According to vdW-DF-cx, C1b MnNiSb has a magnetic moment of 1.33 μB per atom. Measurements on MnNiSb (F-43m) find a saturation moment per atom of 1.31 μB (cubic, low temperature).